First-principles data

A Ga atom (bonded to 5 O; 3.55 Å from the defect) at an O vacancy holding one H (charge -1; as H on metal; the missing O was bonded to 2 In, 1 Ga and 1 Zn; nearest metals Zn at 1.7 Å, Ga at 1.7 Å, In at 2.0 Å, In at 2.3 Å and Zn at 3.2 Å) in amorphous InGaZnO4 (cooled at 3 K/ps) was studied in DFT-r2SCAN (remark: not checked against measurements; a learned potential made the glass; it may ionize in a larger cell; metals trap two of the electrons, and in HSE06 such forms are almost never as stable as charge +1; without the cell's charged background, about 0.2 eV higher per unit of positive charge; with the core hole its sign may differ), where its initial-state chemical shift of the Ga 1s binding energy from its mean in the defect-free film equals 0.51 eV and its initial-state ΔBE(Ga 1s) vs. the same atom without the defect equals 0.20 eV.

Within DFT-r2SCAN, a Ga atom (bonded to 4 O; 2.98 Å from the defect) at interstitial H (charge -1; as a hydroxyl; nearest metals Ga at 2.3 Å, Zn at 2.5 Å, Ga at 2.8 Å, Zn at 2.8 Å and Ga at 2.9 Å) in amorphous In-Ga-Zn oxide (In:Ga:Zn = 1:3:2) (remark: not checked against measurements; a learned potential made the glass; metals trap two of the electrons, and in HSE06 such forms are almost never as stable as charge +1; without the cell's charged background, about 0.2 eV higher per unit of positive charge; with the core hole its sign may differ) is found to have an initial-state chemical shift of the Ga 1s binding energy from its mean in the defect-free film of 0.08 eV and an initial-state ΔBE(Ga 1s) vs. the same atom without the defect of 0.00 eV.

Within DFT-r2SCAN, a Ga atom (with a share of the trapped electrons; neighbours O at 1.92, 1.95 and 1.97 Å; nearest metal Ga at 2.36 Å; 2.71 Å from the defect) at an O vacancy holding one H (charge -1; as H on metal; the missing O was bonded to 3 Ga; nearest metals Ga at 1.7 Å, Ga at 1.9 Å, Ga at 2.2 Å, Ga at 2.7 Å and Ga at 3.2 Å) in amorphous-phase Ga<sub>2</sub>O<sub>3</sub> (remark: not checked against measurements; a learned potential made the glass; metals trap two of the electrons, and in HSE06 such forms are almost never as stable as charge +1; without the cell's charged background, about 0.2 eV higher per unit of positive charge; with the core hole its sign may differ) is found to have an initial-state chemical shift of the Ga 1s binding energy from its mean in the defect-free film of -0.25 eV and an initial-state ΔBE(Ga 1s) vs. the same atom without the defect of -0.91 eV.